First-principles data

## N vacancy with added OH near the interface of Si3N4 on the polar faces of GaN, interface 1 between GaN (Ga face, (0001)) and amorphous Si3N4, 1.2 Å into the Si3N4
HISS results
remark: one site in one model; shallow levels aren't counted; the passivant doesn't stay bonded at the defect
charge state with minimum formation energy at the GaN VBM: 2 e
equilibrium charge state with EF at the conduction band edge of GaN: 0.00 e

## the reaction Al(CH3CH(CH2)CH3)3F* + IrF5* → Al(CH3CH(CH2)CH3)2F* + Ir(CH3CH(CH2)CH3)F5* on Al/Ir-terminated IrAl(110)
RPBE//rev-vdW-DF2 results
remark: a bond is so stretched that an adsorbate may be little more than its pieces; the barrier may be far too high, as the path may not begin at the reactant's lowest pose; the path may not begin at the reactant's pose; only an estimate, as no saddle converged
ETS − EIS, with the reactants adsorbed separately as the initial state: 1.29 eV

## Na atom dissolved interstitially in amorphous GeS2, defect charge +1, ensemble average over cells
DD-PBE0 on r2SCAN geometries results
remark: not checked against measurements; a learned potential made the glass; the guest binds to a flaw of the glass in some cells
activation barrier for moving 10 Å from the ground-state site: 0.38 eV

## (2×1)-reconstructed Ge(100) with one H on every dimer atom after H→F exchange of 1.6 per nm², simulation cell with a 1.28 nm² cross-section parallel to the surface
r2SCAN+rVV10 results
number of broken back bonds per cell: 0

## a-In–Ga–Zn–O with cation ratio In:Ga:Zn = 1:3:2, O atom (bonded to 2 Ga and 1 Zn; 2.91 Å from the defect) at interstitial H (charge -1; as a hydroxyl; nearest metals Zn at 2.6 Å, Zn at 2.7 Å, Ga at 2.7 Å, In at 2.8 Å and Ga at 2.9 Å)
LAK on r2SCAN geometries results
remark: such values missed their lab check; a learned potential made the glass; metals trap two of the electrons, and in HSE06 such forms are almost never as stable as charge +1
C_Q (e²qQ/h) of ¹⁷O: 5.41 MHz

## a-In–Ga–Zn–O with cation ratio In:Ga:Zn = 2:3:1, In atom (bonded to 6 O; 3.87 Å from the defect) at interstitial H (charge -1; as H on metal; nearest metals Ga at 1.6 Å, In at 2.0 Å, Zn at 3.0 Å, Ga at 3.1 Å and In at 3.5 Å)
r2SCAN meta-GGA results
remark: such values missed their lab check, which had only other elements; a learned potential made the glass; usually not the lowest form at this charge; includes a lasting rearrangement of the glass; the sign means little, as η is near 1
C_Q(¹¹⁵In): -129 MHz
electric-field-gradient (EFG) asymmetry η: 0.98

## Ta2C (tantalum hemicarbide) (P-3m1), N bound to the C vacancy
r2SCAN+rVV10 on rescaled r2SCAN geometries results
remark: not checked against measurements
log10 of the vacancy concentration per host atom required to trap 50% of the N at 100 °C: -44.1
log10 of the vacancy concentration per host atom required to trap 50% of the N at 400 °C: -24.7
log10 of the vacancy concentration per host atom required to trap 50% of the N at 800 °C: -15.7

## (101) surface of α-cristobalite SiO2 with a single-silanol density of 4.9 nm⁻², C atom (in C12H21O5Ti; bonded to 3 C and Ti; C-C 1.38 to 1.52 Å, C-Ti 2.65 Å; one of 2 alike) of the adsorbed product of the step O-Ti(C5Me5)(OMe)2* + O3 → O-Ti(OMe)2(C5Me5O3)* (earlier: Ti(C5Me5)(OMe)3 binds at O-H and loses OMe as MeOH), surface coverage 0.61 nm⁻²
r2SCAN+rVV10 results
remark: the product may have lower forms
height relative to the topmost heavy atom of the surface before adsorption: 3.1 Å